With r²SCAN+rVV10, we obtain for triclinic C$_6$H$_{20}$BGaO (P$\bar{1}$) a density of 1.29 g/cm³.